First-principles data

FeBSe3 [C2/m] by r2SCAN+rVV10 => theoretical density 5.53 g/cm^3, energy relative to the most stable decomposition products 71 meV/atom, E_coh 4.09 eV/atom, density of states at the Fermi energy 0.17 per eV per atom
BiCu4O4 [#123] by r2SCAN+rVV10 => ΔHf -0.7 eV/atom
MnFe2Ru [P4/mmm], (100) surface by r²SCAN => specific surface energy 2.5 J/m²
LiNbCrB6 [P63/mmc] by r²SCAN => maximum atomic magnetic moment μ_max 1.21 μ_B, μ_0M_s 0.00 T, absolute value of the spin polarization at EF 0.00 %, energy advantage of parallel spin alignment over the best alternative arrangement -40 meV per magnetic atom
BaMnSbSe4 [#12] by r²SCAN => net magnetic moment μ 0.0 μ_B/atom
Y4As2Se3 [#194] by r2SCAN+rVV10 => theoretical density 5.08 g/cm^3, energy relative to the most stable decomposition products 112 meV/atom, E_coh 5.43 eV/atom
CaMgMnN2(0001) [#156] by r²SCAN (remark: may be polar) => specific surface energy 0.9 J/m²
MgInO2 [#129] by r²SCAN => mean atomic volume 14 Å3/atom